Simulation summary

* V atom inserted into amorphous Ni60Nb40, largest interstitial voids as initial sites, relaxed, arithmetic mean over sites: DFT (r2SCAN) (remark: a learned potential made the glass) net atomic charge of V at its resting site from Bader analysis 0.68 e, Bader volume of V at rest 10.8 Å3, magnetic moment of V at rest (not at a saddle point) 0.6 Bohr magnetons, nearest-neighbor distance of V in the relaxed structure 2.31 angstrom
* α-cristobalite SiO2(101) surface with 4.9 single silanol groups per nm², V atom (in Cl2H2O2V; bonded to 2 O and 2 Cl, and to O of the surface) of the adsorbed product of the step O-VOCl2* + H2O → O-VCl2(OH)2* (earlier: VOCl3 binds at O-H and loses Cl as HCl), surface coverage 0.61 nm⁻²: r²SCAN on r²SCAN+rVV10 geometries (remark: the product may have lower forms) atoms-in-molecules (AIM) charge on V in the ground state 2.20 e
* hexagonal HfB2 (P6/mmm), vanadium incorporated on the hafnium sublattice: DFT (r2SCAN) Bader charge on V 1.25 e, local magnetic moment on V 0.79 Bohr magnetons, relaxation volume ΔV_rel -4.9 Å3, minimum V-B distance 2.48 angstrom, minimum V-Hf distance 3.12 angstrom